HSE06 run on Ba3Sn2O7 (I4/mmm) finished: theoretical direct gap E_g^dir = 3.97 eV, theoretical E_g (with SOC) = 3.64 eV
r2SCAN run on trivanadium heptoxide (V3O7) (I4/mmm) finished: elongation of the equilibrium morphology = 2.37, flatness of the Wulff polyhedron = 1, percentage area of the main crystallographic form in the equilibrium habit = 81 %, surface energy weighted by Wulff facet area fractions = 0.48 J m-2, energy of formation for a particle 5 nanometres in size = -2.473 eV/atom
r2SCAN+rVV10 run on In7AlAs8 (P21212) finished: crystallographic density D_x = 5.43 g/cm^3, ΔE vs. competing phases = 2 meV per atom, cohesive energy of the solid = 3.31 eV/atom
HSE06 run on NaLi2Sr8Cu2Si4Cl5 (R-3m) finished: theoretical E_g = 0.3 eV
r2SCANh run on Mg15BeSn15SiP32 (P-4) finished: magnetic moment = 0.0 μ_B/atom
r2SCAN+rVV10 run on Lu2Pd (I4/mmm), (107) surface plane finished: surface energy γ = 1.3 J m-2
RPBE run on Pt3Te8 (R-3), (11-20) surface finished: workfunction = 4.5 eV
r2SCAN run on Na3Nb3MoO12 (R-3) finished: G-modulus = 28 GPa, E-modulus = 73 GPa
derived from HSE06, and from the study of doping limits (r2SCAN+rVV10, against HSE06's band edges) run on LiAl5Sb4Te2 (C2) finished: energy span from the hole-doping limit to the electron-doping limit = 0.73 eV
r2SCAN+U run on Mn2CrSbO6 (R3) finished: K_0 = 165 GPa
r2SCAN run on Al3GeS2 (P3m1) finished: crystallographic density D_x = 2.68 g/cm^3, ΔE vs. competing phases = 139 meV per atom, cohesive energy of the solid = 4.02 eV/atom, density of states at the Fermi level = 0.16 per eV per atom
r2SCANh run on Lu4Ta12O35S (Cm) finished: cell volume per atom = 12 Å³/atom